DFT results

Compound	Symmetry	Method	Result
MnPt₆Ga	P4/mmm	r²SCAN	electrons per atom (filled shells, Mn 3d) 5.5; band centre from the Fermi level (filled shells, Mn 3d) -2.90 eV; electrons per atom (filled shells, Pt 5d) 9.0; band centre from the Fermi level (filled shells, Pt 5d) -3.49 eV; electrons per atom (filled shells, Ga 4s) 1.2; band centre from the Fermi level (filled shells, Ga 4s) -7.13 eV
C₈H₂₄FeN₂Se₁₀Sn₄	I4̄	HSE06	computed least direct gap 2.03 eV; computed band gap with spin-orbit coupling 2.03 eV